Computed values

r2SCAN gives AlGa2N5Sc2 in R3m, no. 160 (at a pressure of 6 GPa) a ΔV/V of -2.425 %. r2SCAN gives AgAlCd2Te4 in I-42m, no. 121 (at a pressure of 6 GPa) a ΔV/V of -10.19 %. r2SCAN gives Al2WZn in I-4m2, no. 119 (at a pressure of 15 GPa) a ΔV/V of -7.606 %. r2SCAN predicts that Nb4SSe3 in P-6m2, no. 187 (at a pressure of 10 GPa) has a ΔV/V of -5.660 %. HSE06 predicts that Cd3HgTe4 in R3m, no. 160 (at a pressure of 1 GPa) has a ΔV/V of -2.346 %. r2SCAN predicts that GeSn in P3m1, no. 156 (at a pressure of 4.5 GPa) has a ΔV/V of -7.101 %. r2SCAN gives GeSiC2 in R3m (at 5 GPa) a ΔV/V of -2.518 %. r2SCAN gives magnesium carbodiimide (MgCN2) in R-3m, no. 166 (at a pressure of 4 GPa) a ΔV/V of -3.688 %. r2SCAN gives Zr4CN3 in R-3m (at 3 GPa) a ΔV/V of -1.155 %. HSE06 gives Hg2In3Na3Te8 in P-4, no. 81 (at a pressure of 1.5 GPa) a ΔV/V of -4.837 %. r2SCAN gives CNTiV in R3m, no. 160 (at a pressure of 7.5 GPa) a ΔV/V of -2.341 %. r2SCAN predicts that As4Ga2In3Sb in R3m, no. 160 (at a pressure of 4.5 GPa) has a ΔV/V of -6.558 %. r2SCAN gives NiO6SeSr in P312, no. 149 (at a pressure of 2 GPa) a ΔV/V of -1.638 %. r²SCAN+D3(BJ) gives ε-indium(II) selenide (at a pressure of 6 GPa) a ΔV/V of -12.99 %. r2SCAN gives MoV4 in R-3m, no. 166 (at a pressure of 4 GPa) a ΔV/V of -1.861 %. r2SCAN predicts that PbSiSn2 in P3m1, no. 156 (at a pressure of 4.5 GPa) has a ΔV/V of -7.974 %.